GGA-PBEsol run on tetragonal Pd₂Si [I4/mmm], substitutional Au impurity at the Pd site (AuPd), doped at 1 in 16, biaxially strained by +1.5% in the (001) plane finished: N(E) within ~0.4 eV of E_F = 0.441 states/eV per atom